When Ce2WC2 [P42/mnm] is calculated with r²SCAN, the heat of formation is -0.3 eV atom⁻¹.